{"compound": "gas-phase elimination of an atomic chlorine anion from MoFCl5⁻ to leave MoFCl4", "method": "ωB97M-V//ωB97X-D3(BJ)", "remark": "not checked against measurements; far from the other functionals", "dissociation energy (T = 0 K) [eV]": 2.56}
{"compound": "gas-phase dissociation SnCl4(py)⁺ (in loosely held pieces) → SnCl4 + pyridine⁺", "system": "py: pyridine", "method": "ωB97M-V//ωB97X-D3(BJ)", "remark": "not checked against measurements; DFT may falsely share the charge between the ion's pieces", "dissociation energy (T = 0 K) [eV]": 0.38}
{"compound": "gas-phase dissociation of the weakly bound complex CH2FBr⁻ into CH2F and Br⁻", "method": "ωB97M-V//ωB97X-D3(BJ)", "remark": "not checked against measurements", "dissociation energy (T = 0 K) [eV]": 0.30}
{"compound": "the gas-phase dissociation GaCl(NEtMe)⁺ → GaCl⁺ + NEtMe", "method": "ωB97M-V//ωB97X-D3(BJ)", "remark": "not checked against measurements; the ion is at best metastable", "dissociation energy (T = 0 K) [eV]": 3.73}
{"compound": "the gas-phase dissociation CoI(CO)2⁻ → CoI(CO)⁻ + CO", "method": "ωB97M-V//ωB97X-D3(BJ)", "remark": "not checked against measurements; unsure, as CCSD(T) disagrees; spin-contaminated", "dissociation energy (T = 0 K) [eV]": 0.79}
{"compound": "gas-phase Ga⁻ formation from Ga(OSiH3)⁻ by SiH3O elimination", "method": "ωB97M-V//ωB97X-D3(BJ)", "remark": "not checked against measurements; an atom's spin-orbit lowering may be too small; more diffuse functions might bind the anion more; the ion is at best metastable", "dissociation energy (T = 0 K) [eV]": 4.73}
{"compound": "the gas-phase dissociation ZnCp2⁺ → ZnCp + Cp⁺", "method": "ωB97M-V//ωB97X-D3(BJ)", "remark": "not checked against measurements", "dissociation energy (T = 0 K) [eV]": 3.35}
{"compound": "gas-phase elimination of an atomic hydrogen anion from IrH2Cl2⁻ to leave IrHCl2", "method": "ωB97M-V//ωB97X-D3(BJ)", "remark": "not checked against measurements", "dissociation energy (T = 0 K) [eV]": 4.96}